Calculated properties

Compound & Case & Theory & Remark & ΔE$_f$(min) + ΔE$_m$(long-range) for charge state +2 [eV] \\
\hline
an O vacancy in amorphous InGaZnO4 & 168-atom sample no. 2, Fermi level at the conduction band minimum, against ½O2 & HISS & a learned potential made the glass; not checked against measurements & 4.70 \\